First-principles data

crystal  space group  functional  magnetic moment [μ_B/atom]  experimental value
hexagonal CaGaC3  #191  r²SCAN  0.00  -
monoclinic K2NaBiBr6  #14  r²SCAN  0.00  -
orthorhombic GdTeI  #59  r2SCAN+rVV10  0.00  -
orthorhombic CaLaCuSi2  #63  r²SCAN  0.00  -
hexagonal CsCu4As2  #194  r2SCAN+rVV10  0.00  -
LaTaC2  P4/nmm  r²SCAN  0.00  -
tetragonal CaRhSi3  #107  r²SCAN  0.00  -
tetragonal BaRu2P2  #139  r²SCAN  0.00  -
monoclinic MgPt8Ag  #6  PBE  0.00  -
orthorhombic Ca5Y2S8  #71  r²SCAN  0.00  -
rock-salt ZnO  Fm-3m  PBE0  0.00  ZnO (P63mc): saturation moment per atom 0.0045 μB (298 K, defect-induced, 480 nm sputtered oxygen-tuned film; thicker films diamagnetic, SQUID magnetometry)
tetragonal HfNi2Si2  #139  PBEsol  0.00  -